DFT results

Formula & System & Functional & Remark & Result \\
\hline
the reaction CH3C(O)NCH* → CH3C(O)NC* + H* on Rh(111) & - & rev-vdW-DF2 & the saddle has no imaginary mode on a rigid slab & C–H distance in the transition state, breaking bond 1.35 Å; net QTAIM charge on the adsorbate in the transition state -0.50 e; zero-point energy contribution to the forward activation barrier -0.13 eV \\
reaction Ir(MeCp)* + O* → Ir(cyclo[C(CH2)CHCHCHCH])* + OH* on Ir(111) & - & rev-vdW-DF2 & the barrier may be too low, as DFT didn't follow the whole path & C–H distance in the transition state, breaking bond 1.70 Å; r(H···O) of the newly forming bond in the transition structure 1.05 Å; magnitude of the imaginary vibrational wavenumber at the saddle point, slab kept rigid 77 cm^-1; net QTAIM charge on the adsorbate in the transition state -0.30 e; zero-point energy contribution to the forward activation barrier -0.11 eV \\
the reaction (CH3)3CNH2* → CH3C(CH2)(CH3)NH2* + H* on Ru(0001) precovered with 1.9 (EtCp) per nm² & 1.59 nm² cell & rev-vdW-DF2 & - & C–H distance in the transition state, breaking bond 1.53 Å; magnitude of the imaginary vibrational wavenumber at the saddle point, slab kept rigid 1009 cm^-1; net QTAIM charge on the adsorbate in the transition state -0.11 e; zero-point energy contribution to the forward activation barrier -0.17 eV \\
surface reaction CH2CCH2* + O* ⟶ CH2CCH* + OH* on the Mo(111) slab & - & rev-vdW-DF2 & - & C–H distance in the transition state, breaking bond 1.52 Å; r(H···O) of the newly forming bond in the transition structure 1.16 Å; magnitude of the imaginary vibrational wavenumber at the saddle point, slab kept rigid 1032 cm^-1; net QTAIM charge on the adsorbate in the transition state -1.85 e; zero-point energy contribution to the forward activation barrier -0.14 eV \\
the reaction Ti(CH3)2* → Ti(CH2)(CH3)* + H* on Si-terminated C54-TiSi2(111) & - & rev-vdW-DF2 & - & C–H distance in the transition state, breaking bond 1.77 Å; magnitude of the imaginary vibrational wavenumber at the saddle point, slab kept rigid 687 cm^-1; net QTAIM charge on the adsorbate in the transition state -0.85 e; zero-point energy contribution to the forward activation barrier -0.14 eV \\
the reaction C2H5* → CH3CH* + H* on Si-terminated hexagonal MoSi2(10-11) & - & rev-vdW-DF2 & - & C–H distance in the transition state, breaking bond 1.66 Å; magnitude of the imaginary vibrational wavenumber at the saddle point, slab kept rigid 891 cm^-1; net QTAIM charge on the adsorbate in the transition state -1.00 e; zero-point energy contribution to the forward activation barrier -0.15 eV \\
the reaction CH3CH2CH2C* → CH3CH2CHC* + H* on Al-terminated γ-TiAl(110) & - & rev-vdW-DF2 & - & C–H distance in the transition state, breaking bond 1.55 Å; magnitude of the imaginary vibrational wavenumber at the saddle point, slab kept rigid 994 cm^-1; net QTAIM charge on the adsorbate in the transition state -2.09 e; zero-point energy contribution to the forward activation barrier -0.16 eV \\
reaction Ru(C6H6)(chd)* → Ru(cyclo[CCHCHCHCHCH])(chd)* + H* on Al-terminated RuAl(100) & chd: 1,3-cyclohexadiene & rev-vdW-DF2 & the barrier may be too low, as DFT didn't follow the whole path & C–H distance in the transition state, breaking bond 1.52 Å; magnitude of the imaginary vibrational wavenumber at the saddle point, slab kept rigid 731 cm^-1; net QTAIM charge on the adsorbate in the transition state -1.55 e; zero-point energy contribution to the forward activation barrier -0.20 eV \\
the reaction CH3CH* → CH3C* + H* on Si-terminated ZrSi2(021) (axes c < a < b) & - & rev-vdW-DF2 & - & C–H distance in the transition state, breaking bond 1.63 Å; magnitude of the imaginary vibrational wavenumber at the saddle point, slab kept rigid 1083 cm^-1; net QTAIM charge on the adsorbate in the transition state -1.45 e; zero-point energy contribution to the forward activation barrier -0.14 eV \\
reaction cod* + O* → cyclo[CH2CH2CHCHCH2CHCHCH]* + OH* on Cu(111) & cod: 1,5-cyclooctadiene & rev-vdW-DF2 & - & C–H distance in the transition state, breaking bond 1.37 Å; r(H···O) of the newly forming bond in the transition structure 1.23 Å; magnitude of the imaginary vibrational wavenumber at the saddle point, slab kept rigid 1240 cm^-1; net QTAIM charge on the adsorbate in the transition state -0.84 e; zero-point energy contribution to the forward activation barrier -0.17 eV \\
dissociation of adsorbed CH2CC into adsorbed CHCC and H on Ni(111) & - & rev-vdW-DF2 & - & C–H distance in the transition state, breaking bond 1.66 Å; magnitude of the imaginary vibrational wavenumber at the saddle point, slab kept rigid 899 cm^-1; net QTAIM charge on the adsorbate in the transition state -0.80 e; zero-point energy contribution to the forward activation barrier -0.15 eV \\
reaction Ta((CH3)3CN)(N(CH3)2)3* → Ta(CH3C(CH2)(CH3)N)(N(CH3)2)3* + H* on Al-terminated Al3Ta(110) & - & rev-vdW-DF2 & - & C–H distance in the transition state, breaking bond 1.56 Å; magnitude of the imaginary vibrational wavenumber at the saddle point, slab kept rigid 1396 cm^-1; net QTAIM charge on the adsorbate in the transition state -2.18 e; zero-point energy contribution to the forward activation barrier -0.19 eV \\